Task: estimate the r2SCAN molecular dynamics result for the recoil ejection of OH from the surface of rearranged form of amorphous HfO2 with F, then modified (added HF: 0.8 per nm²) (individual trajectory after a 11.13 eV surface-normal kick toward the vacuum on OH as a whole, linked to the slab by 2 O–Hf bonds, its O located 2.52 Å below the uppermost atom, 1.19 nm² cell at 0 K) (remark: a learned potential made the glass).
Answer: rise of the OH (at 4.75 fs) 0.53 Å, rise of the OH (at 9.24 fs) 1.00 Å, rise of the OH (at 15.04 fs) 1.55 Å, rise of the OH (at 21.6 fs) 2.05 Å, rise of the OH (at 29.87 fs) 2.55 Å and rise of the OH (at 40.35 fs) 3.07 Å